formula, symmetry, theory, mean atomic volume [Å³ per atom]
AlInGa2P3As, Cm, GGA-PBEsol, 22.0
TaNi5, P-62m, HISS, 11.3